[DFT (LDA)] LaSe (space group Fm-3m), on the lattice of LaS: elastic stiffness constant C44 = 10.51 GPa, ν_VRH = 0.356